Sr-doped m-Hf0.5Zr0.5O2 (space group P21/c), 3.12 cat.% Sr, with 1.56% compensating and 3.12% uncompensated vacancies on the O sites, stress-free, one quasi-random Zr16Hf15SrO61 cell by r²SCAN+rVV10 → mean Born effective charge of Sr 2.53 e, mean Born effective charge of Hf 5.14 e, mean Born effective charge of Zr 5.04 e, mean Born effective charge of O -2.63 e